Calculated properties

1. FrKAg2Te2 (P-3m1, #164), Bi_Te defect, site fraction 1/8: r2SCAN meta-GGA energy of substitution 2.00 eV